[r2SCAN meta-GGA] Ti2PtPd (Cmmm), neutral O interstitial, 32-atom cell: largest atomic shift in the host crystal = 0.339 Å
[r2SCAN meta-GGA] Ba₆In₂O (P2₁/c, #14), Nᵢ⁰, 36-atom supercell: largest atomic shift in the host crystal = 0.464 Å
[r2SCAN meta-GGA] TiMoCu (P4/nmm, #129), Cu_{Ti}⁰, 24-atom supercell: largest atomic shift in the host crystal = 0.053 Å
[r2SCAN meta-GGA] TaPd₆Te (P4/mmm, #123), Cᵢ⁰, 32-atom supercell: largest atomic shift in the host crystal = 0.100 Å
[r2SCAN meta-GGA] alpha-cristobalite SiO2 (P41212), neutral Si interstitial, 24-atom cell: largest atomic shift in the host crystal = 0.914 Å
[GGA-PBEsol] K2PtCl6-type rubidium hafnium chloride, Hfᵢ⁰, 36-atom supercell: largest atomic shift in the host crystal = 0.114 Å
[r2SCAN meta-GGA] W₂Ir₃Zn (P4/mmm, #123), Nᵢ⁰, 24-atom supercell: largest atomic shift in the host crystal = 0.225 Å
[r2SCAN meta-GGA] Ta₅Si₃N (P6₃/mcm, #193), V_{Ta}⁰ (17-fold site), 36-atom supercell: largest atomic shift in the host crystal = 0.114 Å
[r2SCAN meta-GGA] Sc₃P (Pnma, #62), V_{Sc}⁰ (14-fold site), 32-atom supercell: largest atomic shift in the host crystal = 0.261 Å
[r2SCAN meta-GGA] Ge7Si4C (Cm), neutral Ge vacancy (site 4 of 7), 36-atom cell: largest atomic shift in the host crystal = 0.582 Å
[HSE06 hybrid DFT] Li₁₀N₃Br (P6̄m2, #187), Xeᵢ⁰, 28-atom supercell: largest atomic shift in the host crystal = 1.466 Å
[r2SCAN meta-GGA] Ti4O (Pmmm), neutral Ti vacancy (site 2 of 6), 30-atom cell: largest atomic shift in the host crystal = 0.131 Å
[r2SCAN meta-GGA] Cr₃AgO₈ (P1̄, #2), Cuᵢ⁰, 36-atom supercell: largest atomic shift in the host crystal = 0.351 Å
[r2SCAN meta-GGA] Rb₃NiF₇ (P4/mbm, #127), Rbᵢ⁰, 44-atom supercell: largest atomic shift in the host crystal = 1.119 Å
[r2SCAN meta-GGA] Ba₃MnGe₂O₈ (P3̄m1, #164), V_{Ba}⁰ (23-fold site), 28-atom supercell (remark: doubtful: the cell's symmetry or starting geometry may have kept it from a lower structure): largest atomic shift in the host crystal = 0.329 Å
[r2SCAN meta-GGA] NiCu5Al6 (Cmmm), neutral Al vacancy (next to 6 Al, 6 Cu and 2 Ni), 36-atom cell: largest atomic shift in the host crystal = 0.231 Å
[r2SCAN meta-GGA] Sc₅Te₄ (I4/m, #87), Heᵢ⁰, 27-atom supercell: largest atomic shift in the host crystal = 0.058 Å
[r2SCAN meta-GGA] YCuP (P63/mmc), neutral Y interstitial, 24-atom cell: largest atomic shift in the host crystal = 0.894 Å
[r2SCAN meta-GGA] SrIrSi (P4/nmm, #129), Hᵢ⁰, 24-atom supercell: largest atomic shift in the host crystal = 0.117 Å
[r2SCAN+rVV10] manganese tetrachloride (MnCl₄) (C2/c, #15), Clᵢ⁰, 30-atom supercell: largest atomic shift in the host crystal = 1.497 Å
[GGA-PBEsol] InCr₄NiSe₈ (F4̄3m, #216), Inᵢ⁰, 28-atom supercell (remark: doubtful): largest atomic shift in the host crystal = 1.915 Å
[r2SCAN meta-GGA] Y₂CS (R3̄m, #166), Cuᵢ⁰, 28-atom supercell: largest atomic shift in the host crystal = 0.227 Å
[r2SCAN+rVV10] TiSn₂Pt₂Se₁₀ (P3m1, #156), Liᵢ⁰, 45-atom supercell: largest atomic shift in the host crystal = 0.189 Å
[r2SCAN meta-GGA] HfNbIn (I4mm, #107), Hf_{In}⁰, 27-atom supercell: largest atomic shift in the host crystal = 0.124 Å